We ran PBE on tetragonal Mo2B (101) (I4/mcm) and found that its surface energy γ is 3.0 J m-2.
We ran r²SCAN on Rh7B3 (10-10) (P63mc) and found that its surface energy γ is 2.2 J m-2.
We ran r²SCAN on Ba4Pd11Cd2H2 (0001) (R-3m) and found that its surface energy γ is 0.3 J m-2.
When RaAuAs (110) (Cmcm) is calculated with r2SCAN+rVV10, the surface energy γ is 0.6 J m-2.
When half-Heusler YNiBi (210) (F-43m) (spin-unpolarized) is calculated with r2SCAN+rVV10, the surface energy γ is 1.5 J m-2.
When BaZrO3 (0001) (R-3) is calculated with r2SCAN+rVV10, the surface energy γ is 0.7 J m-2.
When the (311) surface of ScZrOs2 (Fm-3m) is calculated with r²SCAN, the surface energy γ is 2.5 J m-2.
We ran PBE on Li2MgPt (311) (Fm-3m) (remark: perhaps lowered by a distortion) and found that its surface energy γ is 0.7 J m-2.
We ran r²SCAN on half-Heusler LaAuPb (100) and found that its surface energy γ is 0.9 J m-2.
When CsAcBe4N4 (001) (P4/nbm) is calculated with r2SCAN+rVV10, the surface energy γ is 0.5 J m-2.
We ran r2SCAN+rVV10 on RhTaF8 (001) (P-1) and found that its surface energy γ is 0.1 J m-2.
We ran r²SCAN on Li2La3Rh7 (10-11) (R-3m) and found that its surface energy γ is 1.4 J m-2.
We ran r2SCAN+D4 on the (11-1) surface of LaSBr (P21/c) and found that its surface energy γ is 0.5 J m-2.
We ran r²SCAN on Ba2PdAu (100) (P21/m) and found that its surface energy γ is 0.5 J m-2.
We ran r²SCAN on CaCuAs (0001) (P-6m2) and found that its surface energy γ is 1.1 J m-2.
We ran r²SCAN on Sc5CO4 (101) (I4/m) and found that its surface energy γ is 1.7 J m-2.